First-principles data

| formula | space group | case | functional | result |
|---|---|---|---|---|
| Al2PAs | #1 | - | SevenNet-0 (machine-learned potential) | G_VRH 36.17 GPa; Hill-averaged Young's modulus 94.66 GPa; largest normal-mode wavenumber at the simulation cell's Brillouin-zone center 395.3 1/cm; ΔE relative to the I-42d configuration 1.783 meV per atom; Poisson's ratio (Voigt–Reuss–Hill average) 0.309; Vickers hardness predicted by an empirical model 5.461 GPa |
| Mg6SnAl | #123 | +1.5% (100) biaxial strain | DFT (PBEsol) | density of states within about 0.2 eV of the Fermi energy 0.426 states/eV per atom; strain-induced change in total energy 2.736 meV per atom; average in-plane stress (tensile positive) 1.096 GPa |